First-principles data

rev-vdW-DF2 predicts that ReTe2 [P63/mmc, no. 194] has a density of states N(E) averaged over approximately E_F ± 0.2 eV of 0.881 states/eV per atom.
r2SCAN+rVV10 predicts that HfNb3Mo2Ge4 [Amm2, no. 38] has a density of states N(E) averaged over approximately E_F ± 0.2 eV of 0.520 states/eV per atom.
HSE06 predicts that MgSc4Al5 [P4/mmm, no. 123] (under biaxial strain of -1.5% in the (001) plane) has a density of states N(E) averaged over approximately E_F ± 0.2 eV of 0.424 states/eV per atom, a strain energy per atom of 2.218 meV atom⁻¹ and an average in-plane normal stress (+ tensile, − compressive) of -1.107 GPa.
r2SCAN-L predicts that HfVS3Te [P3m1] (-3% biaxial strain in the (0001) plane) has a density of states N(E) averaged over approximately E_F ± 0.2 eV of 0.488 states/eV per atom, a near-E_F spin polarization of 71.96 % and a maximum spin magnetic moment on a single atom of 1.360 μB.
PBEsol+SOC predicts that IrCo5 [P-62m] has a density of states N(E) averaged over approximately E_F ± 0.2 eV of 1.112 states/eV per atom, a maximum spin magnetic moment on a single atom of 1.682 μB and a largest orbital moment magnitude on any atom of 0.126 μB.
r2SCAN-L gives Zr3Ti3Sn2Pb [P-62m, no. 189] a density of states N(E) averaged over approximately E_F ± 0.2 eV of 0.656 states/eV per atom.
r²SCAN predicts that Cd3SbI3 [Pm-3m, no. 221] has a density of states N(E) averaged over approximately E_F ± 0.2 eV of 0.239 states/eV per atom, a Voigt–Reuss–Hill shear modulus of 17.22 GPa, a Hill Young's modulus E_H of 45.00 GPa, a C11 of 71.70 GPa, a C12 of 22.32 GPa and a C44 of 13.49 GPa.
r²SCAN predicts that MoCo2Pt [I4/mmm, no. 139] (constrained to the MoCo2Ni lattice) has a density of states N(E) averaged over approximately E_F ± 0.2 eV of 0.766 states/eV per atom, a Fermi velocity averaged over the Fermi surface of 3.611 10⁵ m/s, a near-E_F spin polarization of -20.24 % and a maximum spin magnetic moment on a single atom of 0.834 μB.
LDA gives CaCrRh2 [P4/mmm, no. 123] a density of states N(E) averaged over approximately E_F ± 0.2 eV of 0.924 states/eV per atom, a Fermi velocity averaged over the Fermi surface of 2.867 10⁵ m/s, a near-E_F spin polarization of 9.88 %, a maximum spin magnetic moment on a single atom of 1.422 μB, a magneto-crystalline anisotropy energy per atom (positive values indicate an easy axis) of 0.017 meV atom⁻¹ and a MCA energy density (+ easy axis, − easy plane) of 0.176 MJ/m³.
HSE06+D3(BJ) gives Ti3SeTe5 [P3m1] a density of states N(E) averaged over approximately E_F ± 0.2 eV of 0.265 states/eV per atom.
rVV10 gives Ti4AlSnC2 [P-6m2, no. 187] a density of states N(E) averaged over approximately E_F ± 0.2 eV of 0.373 states/eV per atom.
PBEsol predicts that Cd2Au2AsSb [P3m1] has a density of states N(E) averaged over approximately E_F ± 0.2 eV of 0.329 states/eV per atom.
PBEsol gives DyRbSe2 [R-3m, no. 166] (remark: doubtful) a density of states N(E) averaged over approximately E_F ± 0.2 eV of 1.504 states/eV per atom.
HSE06 gives Y2GaAl4Si [Amm2, no. 38] a density of states N(E) averaged over approximately E_F ± 0.2 eV of 0.181 states/eV per atom.
PBEsol+SOC predicts that YCo3Ni2 [P6/mmm, no. 191] (spin-parallel state) has a density of states N(E) averaged over approximately E_F ± 0.2 eV of 1.244 states/eV per atom, a maximum spin magnetic moment on a single atom of 1.428 μB and a largest orbital moment magnitude on any atom of 0.089 μB.
PBEsol gives NbCu7 [Fm-3m, no. 225] ((001) in-plane biaxial strain of +1.6%, no out-of-plane cell relaxation) (remark: doubtful) a density of states N(E) averaged over approximately E_F ± 0.2 eV of 0.657 states/eV per atom and a maximum spin magnetic moment on a single atom of 0.872 μB.